Within DFT (r2SCAN), the recoil ejection of ZnF from the surface of F-modified a-InGaZnO4 (O → 2 F, 3.4 per nm²), initially bare (kick along the outward normal to the group ZnF as a whole with ligands that it shared with its neighbours, which has 2 Zn-O, 2 Zn-F and 1 F-Ga bonds to the surface and whose Zn lies 1.20 Å below the highest atom, 1.16 nm² cell at 0 K) (remark: a learned potential made the glass) is found to have a mean Zn–O anchoring bond length, pre-kick of 1.98 Å, a mean Zn–F anchoring bond length, pre-kick of 2.07 Å, a F–Ga distance (bond to the surface, before recoil) of 1.88 Å, a Zn-F bond distance internal to the group, pre-kick of 1.97 Å, a net Bader (AIM) charge on the group in the pre-recoil state of 0.70 e and a Bader charge on the kicked Zn atom before the kick of 1.42 e.